Simulation summary

Calculations on the reaction O-H* + HfCl4 → O-HfCl3* + HCl at a full inhibitor layer of HCOOH (bound by HCOOH + OH* → CHO2* + H2O; 4.1 per nm²), less one molecule per cell, on amorphous SiO2 with 4.1 OH per nm² (1.45 nm² cell) with r2SCAN+rVV10 (remark: one patch of a glass that a learned potential made; the slab has a lower form) yield a transition-state H–Cl distance (reacting atoms) of 1.41 Å, a transition-state Hf–O distance (reacting atoms) of 2.15 Å, a transition-state O–H distance (reacting atoms) of 1.46 Å and a transition-state Hf–Cl distance (reacting atoms) of 2.69 Å. Calculations on an O atom (bonded to 1 In, 1 Ga and 2 Zn; 3.11 Å from the defect) at interstitial H (charge -1; as a hydroxyl; nearest metals Ga at 2.4 Å, In at 2.6 Å, Ga at 2.7 Å, Ga at 2.9 Å and Zn at 3.1 Å) in amorphous InGaZnO4 (cooled at 3 K/ps) with r2SCAN (remark: such values missed their lab check; a learned potential made the glass; metals trap two of the electrons, and in HSE06 such forms are almost never as stable as charge +1; the sign means little, as η is near 1) yield an oxygen-17 quadrupolar coupling C_Q of -2.10 MHz and an EFG asymmetry parameter η of 0.93. With RPBE//rev-vdW-DF2, we obtain for the dissociation of adsorbed CH3CH(CH3)OH into adsorbed CH3CH(CH2)OH and H on Ru(0001) at an EtCp precoverage of 1.9 nm⁻² (1.59 nm² cell) (remark: any barrier to entering the layer is left out) a transition-state level on the energy profile, with the gas-phase reactant as zero of 1.94 eV. Calculations on Mo(110) with adsorbed SiCl(CH3)3 with r2SCAN+rVV10//rev-vdW-DF2 (remark: the same calculation in rev-vdW-DF2 missed its lab check on binding energies) yield a Gibbs adsorption energy within the harmonic approximation at 200 °C and 10 Pa of 0.39 eV, a Gibbs adsorption energy within the harmonic approximation at 300 °C and 10 Pa of 0.62 eV and a Gibbs adsorption energy within the harmonic approximation at 400 °C and 10 Pa of 0.86 eV. Calculations on Cl on O's site in a stack of amorphous Al2O3 between W(110) electrodes with 6.2 more O per nm² (1.8 Å from the electrode's outer plane at interface 1, at a site bonded to 1 Al + 3 W, 8.8×10¹³ per cm²) with HSE06 (remark: one site in one model; the defect moves or rebonds away from this site; unstable Bader basins) yield a Bader electron transfer from the defect to the electrode of 0.68 and a Bader charge on Cl of -0.72 e. Calculations on the deprotonation of [Ru(NH3)3(H2O)3]²⁺ in water to give [Ru(NH3)3(OH)(H2O)2]⁺ and H⁺ with DLPNO-CCSD(T)/CBS//B3LYP-D4 plus ωB97M-V/SMD solvation with no outer waters and a literature proton hydration energy (remark: the same calculation in ωB97M-V/SMD missed its lab check; the method's mean absolute error on like measurements is 4.4 log units) yield an acid dissociation constant (pKa) at 25 °C of 15.1. Calculations on the reaction Si(CH3)2(OC(CH3)(CHC(CH3)(O)))* → acac* + Si(CH3)2* on Ir(111) (acac: acetylacetonate) with RPBE//rev-vdW-DF2 (remark: not checked against measurements) yield a Δ_rE for separately adsorbed species of 0.03 eV. With r2SCAN molecular dynamics, we obtain for the recoil ejection of SiCl from the surface of Si(111), with one H on each top Si atom, then modified (H replaced by Cl: 7.8 per nm²) (kick along the outward normal to the group SiCl as a whole, which has 3 Si-Si bonds to the surface and whose Si lies 2.06 Å below the highest atom, 1.15 nm² cell at 0 K, one trajectory after a recoil of 8.435 eV) a SiCl kinetic energy perpendicular to the surface at 140.08 fs of 0.58 eV and a SiCl kinetic energy perpendicular to the surface at 181.07 fs of 0.45 eV. Calculations on wurtzite-structure Ga0.75Sc0.25N with 8.33% of its cation sites occupied by B (stress-free, one quasi-random Ga32Sc12B4N48 cell) with LDA (remark: not checked against measurements) yield a piezoelectric coupling coefficient k_t^2 of 8.3 %. Calculations on an isolated slab with 8 metal-atom layers built from bulk P21/c HfO2 in the (011) orientation (with 1 NH3 taken up on each face per 37 Å² cell) with PBEsol on r2SCAN+rVV10 geometries (remark: not checked against measurements; sensitive to the arrangement of H) yield an absolute vacuum-level difference between the two surfaces of 0.01 eV. Calculations on the gas-phase ion-pair formation e⁻ + TaOCl3 → TaCl3⁺ + O⁻ + e⁻ with B2GP-PLYP-D3(BJ)//ωB97X-D3(BJ) (remark: not checked against measurements) yield a thermochemical threshold E_th(0 K) of 14.45 eV. Calculations on gaseous AlI2 (name: aluminium diiodide) with r2SCAN-D4//ωB97X-D3(BJ) yield an adiabatic ionization energy (AIE) of 7.30 eV.